Computed values

Q: What does BEEF-vdW on rev-vdW-DF2 geometries give for an ordered monolayer of the phosphonic acid C10H6F17O3P (R-PO(OH)2 → RPO3* + H2, R = 1H,1H,2H,2H-perfluorodecyl) on bare Ta(110) (remark: not checked against measurements; a small difference, which magnifies errors)?
A: The incremental reaction energy per added molecule (2.61 → 3.26 nm⁻², negative if exothermic) is -5.9 eV and the incremental reaction energy per added molecule (3.26 → 3.72 nm⁻², negative if exothermic) is -3.1 eV.

Q: What does ωB97X-D3(BJ) give for an intermediate of the gas-phase ligand exchange Ta(N(CH3)2)5 + SiH2Cl2 → Ta(N(CH3)2)4Cl + SiH2ClN(CH3)2 (S = 0, new bonds formed and old bonds not yet broken)?
A: The Ta-N bond length (bond that breaks during the reaction) is 2.33 Å, the Ta-N Mayer bond order (bond broken by the reaction) is 0.40, the Si-Cl bond length (bond that breaks during the reaction) is 2.21 Å, the Si-Cl Mayer bond order (bond broken by the reaction) is 0.78, the Ta–Cl separation for the bond created by the reaction is 2.64 Å and the tantalum-chlorine bond order from Mayer analysis for the bond that the reaction forms is 0.49.

Task: estimate the r2SCAN result for Mg in fcc Cu at the Σ = 11 symmetric tilt boundary, GB plane (332), rotation axis [1-10] (area per solute atom of 1.20 nm²) (remark: not checked against measurements).
Answer: surface segregation energy from a substitutional site in bulk Cu, solute at its most stable site on either fracture surface (negative if bound) -0.75 eV

Task: estimate the TASK result for near-interface O_C in SiO<sub>2</sub>/4H-SiC (polar faces) (0.1 Å deep in a-SiO<sub>2</sub> on C-face 4H-SiC (000-1), interface 2, 4 Si neighbours) (remark: one site in one model; shallow levels aren't counted).
Answer: favoured charge state with the Fermi energy at the 4H-SiC VBM 2 e and stable defect charge in the n-type limit (E<sub>F</sub> = E<sub>CBM</sub>) of 4H-SiC 0.00 e

Task: estimate the r2SCAN result for the complex formed by C substituting for O and the Cu interstitial (C<sub>O</sub>–Cu<sub>i</sub>) in α-quartz SiO<sub>2</sub> (N↑ − N↓ equivalent to 0 μB at q = +3 and 1 μB at q = +2, higher-lying local minimum at q = +2) (remark: the same atoms are lower as another defect; the pair isn't bound at some charges; an unsure charge correction; this method missed its lab check).
Answer: E(2+/3+) - E<sub>VBM</sub> 0.43 eV and E<sub>CBM</sub> - E(2+/3+) 6.18 eV

Task: estimate the DD-PBE0 on HSE06 geometries result for the complex formed by Cl substituting for O and Mg substituting for Ga (Cl<sub>O</sub>–Mg<sub>Ga</sub>) in monoclinic Ga<sub>2</sub>O<sub>3</sub> (charge +1, spin 1/2, on the O site with 3 Ga at a mean 1.91 Å and the Ga site with 6 O at a mean 2.00 Å, about C1 symmetry, nucleus: Mg with 5 O at 1.95 to 2.17 Å and 1 Cl at 2.40 Å, part of the defect, 2.17 Å from the atom with the most spin) (remark: the isotropic part lacks core polarization).
Answer: ²⁵Mg isotropic hyperfine coupling constant 1.77 MHz and axial component b of the ²⁵Mg hyperfine tensor (A<sub>∥</sub> = A<sub>iso</sub> + 2b) -0.28 MHz

Q: What does RPBE//r2SCAN+rVV10 give for initially bare W(110), after adsorbing 14.2 N per nm² (0.85 nm² cell) (remark: a rebuilt layer, which a real surface needn't reach; r2SCAN+rVV10 missed its lab check on level shifts)?
A: The work function is 4.61 eV and the change in surface work function compared with the surface before modification is -0.03 eV.

Q: What does r2SCAN+rVV10 give for the ligand transfer F* + SOCl2 → Cl* + SOFCl, which hands Cl to a top Zn atom (originally bonded to 5 F) on ZnF<sub>2</sub>(110) surface (periodic surface cell, 1.65 nm² in area)?
A: The product-state length of the new Cl-Zn bond is 2.65 Å.

Task: estimate the r2SCAN result for Cr at the fcc Rh Σ5 (210)[001] symmetric tilt GB (Rh substitutional site, 3.6 Å off the boundary plane, 1 solute/0.81 nm²) (remark: this method missed its lab check).
Answer: energy change on moving the solute from a substitutional site in bulk Rh to the segregation site 0.01 eV

Q: What does PBEsol give for an isolated Sn adatom at a close-packed step edge of Mo(110) (remark: the same calculation in r2SCAN+rVV10 missed its lab check on barriers)?
A: The E<sub>a</sub> for hopping on the upper terrace is 0.434 eV, the diffusion barrier for hopping along the lower step edge is 0.386 eV, the E<sub>a</sub> for step descent by hopping (initial state at the upper step edge) is 0.856 eV, the Ehrlich–Schwoebel barrier for hopping (step-descent saddle energy minus terrace saddle energy) is 0.644 eV, the step-edge exchange barrier for downward transport, referenced to the adatom at the upper edge is 1.012 eV and the Ehrlich–Schwoebel barrier for exchange (step-descent saddle energy minus terrace saddle energy) is 0.801 eV.

Q: What does HSE06 on r2SCAN geometries give for an In atom (bonded to 6 O; 3.54 Å from the defect) at an O vacancy holding one H (charge -1; as H on metal; the missing O was bonded to 1 In, 1 Ga and 1 Zn; nearest metals In at 1.9 Å, Ga at 2.0 Å, Zn at 2.4 Å, In at 2.5 Å and Ga at 3.0 Å) in amorphous In-Ga-Zn oxide (In:Ga:Zn = 3:2:1) (remark: such values missed their lab check, which had only other elements; a learned potential made the glass; it may ionize in a larger cell; metals trap two of the electrons, and in HSE06 such forms are almost never as stable as charge +1; includes a lasting rearrangement of the glass)?
A: The ¹¹⁵In C_Q is -113 MHz.

Q: What does r2SCAN give for Hf at the Σ7 (21-30)[0001] symmetric tilt grain boundary in hcp Ru (substituting on the most open Ru site, one solute atom per 0.61 nm²) (remark: this method missed its lab check)?
A: The energy change on moving the solute from a substitutional site in bulk Ru to the segregation site is -1.93 eV.

Task: estimate the PBEsol on r2SCAN geometries result for interstitial Zn in amorphous Ru<sub>37</sub>Ta<sub>37</sub>N<sub>26</sub> (geometry-optimized from the largest cavities, site average) (remark: not checked against measurements; a learned potential made the glass).
Answer: solution energy with respect to elemental bulk Zn 0.94 eV

Task: estimate the r2SCAN result for P on Si's site with added H near the interface of HfO2 on Si(001) (0.4 Å into the Si from interface 1, the upper (001) face of Si against HfO2) (remark: one site in one model; includes a wider rearrangement of the stack; the same calculation in HSE06 missed its lab check).
Answer: defect level (0/-2) above E<sub>V</sub> of silicon 0.35 eV

Task: estimate the r2SCAN result for a Ga atom (bonded to 4 O; 3.56 Å from the defect) at interstitial H (charge +1; as a hydroxyl; nearest metals Ga at 2.6 Å, In at 2.7 Å, In at 2.7 Å, Zn at 3.2 Å and Ga at 3.2 Å) in amorphous In-Ga-Zn oxide (In:Ga:Zn = 2:3:1) (remark: such values missed their lab check; a learned potential made the glass; includes a lasting rearrangement of the glass).
Answer: nuclear quadrupole coupling constant C_Q of ⁷¹Ga 23.5 MHz and asymmetry η<sub>Q</sub> of the quadrupole coupling tensor 0.46

Task: estimate the r2SCAN-D4//ωB97X-D3(BJ) result for the gas-phase dissociative ionization e⁻ + Hf(NH2)2(NMe2)2 → Hf(NH2)2(NMe2) + NMe2⁺ (rearranged) + 2 e⁻ (remark: not checked against measurements).
Answer: thermodynamic threshold (T = 0 K) 9.78 eV

Q: What does rev-vdW-DF2//r2SCAN+rVV10 give for the reaction FeI* + Cl* + HI(g) → FeI2* + HCl(g) at a top Fe atom (originally bonded to 5 Cl) on FeCl<sub>2</sub>(10-14) surface (periodic surface cell, 1.50 nm² in area) (remark: not checked against measurements; its electronic state is in doubt)?
A: The energy change on ligand uptake is -0.20 eV.

Q: What does r2SCAN give for cleavage on the (210) plane of Ir (Fm-3m) (cut between atomic planes 0.86 Å apart) (remark: not checked against measurements)?
A: The relaxed cleavage energy (sum over both faces, 1×1 cell) is 6.68 J m-2, the rigid W<sub>sep</sub> (both faces together, unrelaxed) is 7.15 J m-2, the ideal cleavage strength (rigid separation) is 41.4 GPa, the displacement jump at peak traction is 0.5 Å and the rigid decohesion energy per bond crossing the cleavage plane is 0.74 eV.

Q: What does r2SCAN+rVV10 give for the etch step (*Si)2(*SiBr)SiBr + HF(g) → (*Si)2SiBrF + *SiHBr (HF breaking the Si-Si dimer bond) on (2×1)-reconstructed Si(100) surface with each dimer atom capped by a single Br (simulation box with 1.18 nm² in-plane area)?
A: The difference in outward supercell dipole between the transition state and the starting surface (TS minus surface) is 0.02 e Å, the net charge on the reacting F atom at the transition state from Hirshfeld population analysis is -0.08 e, the net charge on the reacting H atom at the transition state from Hirshfeld population analysis is 0.06 e and the μ<sub>⊥</sub>(products adsorbed) − μ<sub>⊥</sub>(initial surface) per cell, positive toward the vacuum is -0.03 e Å.

Q: What does PBEsol on HSE06 geometries give for the complex formed by F substituting for N and F substituting for N (F<sub>N</sub>–F<sub>N</sub>) in GaN (gallium nitride) (charge +1, spin 1/2, about C1 symmetry, nucleus: Ga with 4 N at 1.94 to 1.95 Å, 3.2 Å from the atom with the most spin) (remark: this charge is never the stable one)?
A: The e²qQ/h for ⁶⁹Ga is 3.69 MHz and the spin density integrated over the atom's Voronoi cell is 0.011 electrons.

Q: What does ωB97X-D3(BJ) give for the reactant complex (RC) of the oxidative addition PtCl2(CO)(g) + PH3(g) → PtH(PH2)Cl2(CO)(g) (singlet spin state)?
A: The P-H bond length (bond that breaks during the reaction) is 1.40 Å, the P-H Mayer bond order (bond broken by the reaction) is 0.94, the Pt–P separation for the bond created by the reaction is 2.24 Å, the platinum-phosphorus bond order from Mayer analysis for the bond that the reaction forms is 0.92, the Pt–H separation for the bond created by the reaction is 3.10 Å and the platinum-hydrogen bond order from Mayer analysis for the bond that the reaction forms is 0.00.

Task: estimate the HSE06 result for the W interstitial (W<sub>i</sub>) in GaAs (gallium arsenide) (total spin moment of 3 μB in the +3 charge state and 2 μB in the +2 charge state) (remark: such values missed their lab check).
Answer: reorganization energy in charge state +3, from the optimized geometry of charge state +2 0.16 eV, HR factor, q = +3, starting at the q = +2 geometry 11, ħΩ (charge +3, +3/+2 configuration coordinate) 14 meV, reorganization energy in charge state +2, from the optimized geometry of charge state +3 0.16 eV, HR factor, q = +2, starting at the q = +3 geometry 9.7 and ħΩ (charge +2, +3/+2 configuration coordinate) 16 meV

Q: What does ωB97M-V/SMD//B3LYP-D4 give for the aqueous cleavage of the Ge-Ge bond of GeH(GeH<sub>3</sub>)<sub>2</sub>-GeH<sub>3</sub> (a cluster model of germanium) by F⁻ with NH<sub>4</sub>⁺ (with 3 extra waters treated explicitly, 1 mol L⁻¹ preassembled etchant, direct pathway involving no adduct) (remark: this method missed its lab check; ωB97M-V's barriers for Ge and SiGe are far above those from measured etch rates)?
A: The ΔG‡(25 °C, largest rise from reactants or any earlier minimum) is 158.4 kJ mol⁻¹ and the base-10 logarithm of the per-bond Eyring rate in s⁻¹ at 25 °C and a pre-associated etchant concentration of 1 mol L⁻¹ is -15.0.

Q: What does r2SCAN+rVV10 give for a surface Ge atom (bonded to 3 Ge, and to S of the adsorbate; 0.7 Å below the adsorbate-free surface's top heavy atom) beside intact adsorbed H2S on p(2×2) asymmetric-dimer reconstruction of clean Ge(100) (θ = 0.78 nm⁻²)?
A: The shortest Ge-Ge bond distance is 2.46 Å, the longest Ge–Ge bond length is 2.58 Å and the surface–adsorbate Ge–S bond length is 2.54 Å.